Simulation summary

r2SCAN+rVV10 run on AsCu2 (#129) finished: N(E) within ~0.2 eV of EF = 0.318 states/eV per atom
DFT (PBE) run on SnV2S6, sheet finished: N(E) within ~0.2 eV of EF = 0.703 states/eV per atom, DOS spin polarization near EF = 89.15 %, largest single-site spin moment (m_max) = 1.021 μ_B
DFT (PBEsol) run on ReMoS4, sheet finished: N(E) within ~0.2 eV of EF = 0.496 states/eV per atom
DFT (PBE) run on C2Ge2Si3Zr (#35), under an applied pressure of 5 GPa finished: N(E) within ~0.2 eV of EF = 0.271 states/eV per atom
DFT (PBE) run on InSe4V (#65), under an applied pressure of 5 GPa finished: N(E) within ~0.2 eV of EF = 0.586 states/eV per atom, DOS spin polarization near EF = 40.44 %, largest single-site spin moment (m_max) = 0.877 μ_B
AM05 run on NbRh (#123) finished: N(E) within ~0.2 eV of EF = 0.805 states/eV per atom, average band velocity magnitude at EF = 6.174 10⁵ m/s, ħω_p (directional average) = 7.742 eV, in-plane Drude plasma frequency = 7.682 eV, intraband plasma frequency ωp (E ∥ c) = 7.862 eV, ρ × λ (directional average) = 5.624 10⁻¹⁶ Ω m²
DFT (PBE) run on FeNi2O6Te (#146), -1% isotropic strain within the (0001) plane (remark: not the ground state; doubtful) finished: N(E) within ~0.2 eV of EF = 0.284 states/eV per atom, DOS spin polarization near EF = -92.94 %, largest single-site spin moment (m_max) = 3.816 μ_B, ΔE vs. the undeformed cell = 2.234 meV per atom
optB88-vdW run on NbReS4 (P-6m2), at 6 GPa finished: N(E) within ~0.2 eV of EF = 0.740 states/eV per atom
DFT (PBE) run on NaTl-type InLi finished: N(E) within ~0.2 eV of EF = 0.220 states/eV per atom, average band velocity magnitude at EF = 6.411 10⁵ m/s
DFT (PBE) run on Se5V2 (#139) finished: N(E) within ~0.2 eV of EF = 0.733 states/eV per atom
SCAN run on AgGa6Ir (#187) finished: N(E) within ~0.2 eV of EF = 0.362 states/eV per atom
DFT (PBE) run on AlGaW6 (#200), under uniaxial strain of +2.4% in the [110] direction finished: N(E) within ~0.2 eV of EF = 0.395 states/eV per atom
DFT (PBE) run on B2 CoAl (Pm-3m) finished: N(E) within ~0.2 eV of EF = 0.429 states/eV per atom, average band velocity magnitude at EF = 2.796 10⁵ m/s
WC run on HfV (#65), keeping the TaV lattice finished: N(E) within ~0.2 eV of EF = 1.912 states/eV per atom, average band velocity magnitude at EF = 3.314 10⁵ m/s, largest single-site spin moment (m_max) = 0.000 μ_B
r2SCAN meta-GGA run on HfRhGe (P-62m), +3% biaxial strain in the (10-10) plane finished: N(E) within ~0.2 eV of EF = 0.522 states/eV per atom, ΔE vs. the undeformed cell = 25.60 meV per atom, mean in-plane normal stress in the tension-positive convention = 8.263 GPa
PBE+rVV10L run on MoN2W (#164), under biaxial strain of +3.6% in the (0001) plane, other dimensions fixed finished: N(E) within ~0.2 eV of EF = 0.487 states/eV per atom, average band velocity magnitude at EF = 6.645 10⁵ m/s, ΔE vs. the undeformed cell = 60.46 meV per atom, mean in-plane normal stress in the tension-positive convention = 24.57 GPa